Computed values

Compound	Symmetry	Theory	Real part ε1 of the complex permittivity for 633 nm light	Imaginary part of the dielectric function at 633 nm
WNi₂Zn	P4/mmm	r²SCAN	-5.6	23